Calculated properties

half-Heusler TiCoSb (space group F4̄3m), slab: large
functional: r2SCAN
remark: −0.73 eV on another face
r2SCAN-calculated ΔΔE_ads(H − N): 0.08 eV